Simulation summary

ZrO2 [Pca21], (100) surface, 10.6 Å film by DFT-PBE → surface formation energy 1.09 J/m^2; vs observed: ZrO2 (monoclinic, P21/c): mean surface energy = 1.9 J/m² (surface enthalpy, derived from experimental data)
ordered HfS0.5Se1.5 [#156], I_S, 1 in 4 by DFT (LDA) (remark: doubtful: it includes the strain energy of another functional's geometry) → substitution energy E_sub 0.60 eV